Computed values

Compound & Case & Method & Remark & Result \\
\hline
free pair of neutral manganese and cadmium atoms & lowest electronic state found, positive if the Cd end is positive & scalar-relativistic r2SCAN & - & dipole moment at R = 0.3 Å 1.41 D; dipole moment at R = 0.35 Å 2.03 D; dipole moment at R = 0.4 Å 1.90 D; dipole moment at R = 0.45 Å 1.85 D; dipole moment at R = 0.5 Å 0.88 D; dipole moment at R = 0.6 Å 0.21 D \\
gaseous Ir(hfac)(CO) & hfac: hexafluoroacetylacetonate & ωB97X-D3(BJ) & - & electric dipole magnitude 1.16 D \\
gaseous InMe2(NHtBu) & name: (tert-butylamido)dimethylindium & ωB97M-V without VV10//ωB97X-D3(BJ) & - & permanent dipole moment (PDM) 0.33 D \\
gaseous IrBr3 & name: iridium tribromide & ωB97M-V without VV10//ωB97X-D3(BJ) & - & permanent dipole moment (PDM) 0.66 D \\
gaseous SbH2Br & name: bromodihydridoantimony & ωB97M-V without VV10//ωB97X-D3(BJ) & - & permanent dipole moment (PDM) 2.24 D \\
free pair of neutral gallium and palladium atoms & lowest electronic state found, positive if the Pd end is positive & scalar-relativistic r2SCAN & - & dipole moment at R = 1.3 Å -1.20 D; dipole moment at R = 1.4 Å -1.04 D; dipole moment at R = 1.5 Å -0.86 D; dipole moment at R = 1.6 Å -0.68 D; dipole moment at R = 1.8 Å -0.34 D; dipole moment at R = 2 Å -0.22 D \\
free pair of neutral gallium and ruthenium atoms & lowest electronic state found, positive if the Ru end is positive & scalar-relativistic r2SCAN & - & dipole moment at R = 2.2 Å 0.95 D \\
gaseous [V(iPr)4]2 & - & PBE0-D3(BJ) & a ground state's spin is unsure & dipole moment of the molecule, μ 0.22 D; HOMO eigenvalue -5.92 eV; calculated H-L gap 4.33 eV; ZPE 1928.8 kJ mol⁻¹; S° at T = 298 K 1076 J/(mol K); harmonic ν̃ of the most intense IR band 3007 cm^-1 \\
free pair of neutral helium and molybdenum atoms & lowest electronic state found, positive if the Mo end is positive & scalar-relativistic r2SCAN & - & dipole moment at R = 0.7 Å 1.08 D; dipole moment at R = 0.8 Å 1.14 D; dipole moment at R = 0.9 Å 1.13 D; dipole moment at R = 1 Å 1.02 D; dipole moment at R = 1.1 Å 0.88 D; dipole moment at R = 1.2 Å 0.74 D \\
gaseous Pt(SiCl3)Cl(CO)2 & - & ωB97X-D3(BJ) & - & electric dipole magnitude 1.18 D \\
gaseous CHFCl & name: chlorofluoromethyl radical & ωB97M-V without VV10//ωB97X-D3(BJ) & - & permanent dipole moment (PDM) 1.16 D \\
gaseous PtMe & name: methylplatinum & ωB97M-V without VV10//ωB97X-D3(BJ) & - & permanent dipole moment (PDM) 0.82 D \\
gaseous LaBr3 & name: lanthanum tribromide & ωB97M-V without VV10//ωB97X-D3(BJ) & - & permanent dipole moment (PDM) 1.51 D \\
gaseous GeF4(NH3) & - & PBE0-D3(BJ) & - & dipole moment of the molecule, μ 6.45 D; HOMO eigenvalue -10.62 eV; calculated H-L gap 9.32 eV; ZPE 129.3 kJ mol⁻¹; S° at T = 298 K 362 J/(mol K); harmonic ν̃ of the most intense IR band 740 cm^-1 \\
gaseous [VH4]2 & - & PBE0-D3(BJ) & a species has a lower, rearranged form & dipole moment of the molecule, μ 2.49 D; HOMO eigenvalue -7.31 eV; calculated H-L gap 4.19 eV; ZPE 143.7 kJ mol⁻¹; S° at T = 298 K 328 J/(mol K); harmonic ν̃ of the most intense IR band 1679 cm^-1 \\
gaseous W(O)H2 & name: dihydridooxotungsten & ωB97M-V without VV10//ωB97X-D3(BJ) & - & permanent dipole moment (PDM) 1.85 D \\
gaseous ZrCl3(hmds) & hmds: bis(trimethylsilyl)amido & PBE0-D3(BJ) & - & dipole moment of the molecule, μ 4.02 D; HOMO eigenvalue -7.73 eV; calculated H-L gap 5.79 eV; ZPE 611.8 kJ mol⁻¹; S° at T = 298 K 658 J/(mol K); harmonic ν̃ of the most intense IR band 897 cm^-1 \\
free pair of neutral helium and lithium atoms & lowest electronic state found, positive if the Li end is positive & scalar-relativistic r2SCAN & - & dipole moment at R = 2 Å -2.54 D; dipole moment at R = 2.2 Å -2.15 D; dipole moment at R = 2.4 Å -1.73 D; dipole moment at R = 2.6 Å -1.33 D; dipole moment at R = 2.8 Å -1.01 D; dipole moment at R = 3 Å -0.76 D \\
gaseous [B(OH)3]2 & - & PBE0-D3(BJ) & - & dipole moment of the molecule, μ 0.00 D; HOMO eigenvalue -9.21 eV; calculated H-L gap 8.76 eV; ZPE 265.8 kJ mol⁻¹; S° at T = 298 K 396 J/(mol K); harmonic ν̃ of the most intense IR band 3633 cm^-1 \\
gaseous SiMe3(SiMe3) & - & PBE0-D3(BJ) & - & dipole moment of the molecule, μ 0.00 D; HOMO eigenvalue -6.80 eV; calculated H-L gap 6.50 eV; ZPE 582.9 kJ mol⁻¹; S° at T = 298 K 487 J/(mol K); harmonic ν̃ of the most intense IR band 838 cm^-1 \\
free pair of neutral potassium and barium atoms & lowest electronic state found, positive if the Ba end is positive & scalar-relativistic r2SCAN & - & dipole moment at R = 0.25 Å 1.21 D; dipole moment at R = 0.3 Å 0.70 D; dipole moment at R = 0.35 Å 1.09 D; dipole moment at R = 0.4 Å -3.35 D; dipole moment at R = 0.45 Å -1.45 D; dipole moment at R = 0.5 Å -1.16 D \\
gaseous Te(NHMe)2 & name: bis(methylamido)tellurium & ωB97M-V without VV10//ωB97X-D3(BJ) & - & permanent dipole moment (PDM) 1.82 D \\
an isolated pair of neutral Kr and La atoms & lowest electronic state found, positive if the La end is positive & scalar-relativistic r2SCAN & - & dipole moment at R = 1.4 Å -1.57 D; dipole moment at R = 1.5 Å -0.82 D; dipole moment at R = 1.6 Å -0.18 D; dipole moment at R = 1.8 Å 0.01 D; dipole moment at R = 2 Å -0.22 D; dipole moment at R = 2.2 Å -0.91 D \\
gaseous Cu(mmp)2 & mmp: 1-methoxy-2-methyl-2-propoxo & PBE0-D3(BJ) & - & dipole moment of the molecule, μ 0.80 D; HOMO eigenvalue -6.10 eV; calculated H-L gap 4.46 eV; ZPE 836.9 kJ mol⁻¹; S° at T = 298 K 578 J/(mol K); harmonic ν̃ of the most intense IR band 1001 cm^-1 \\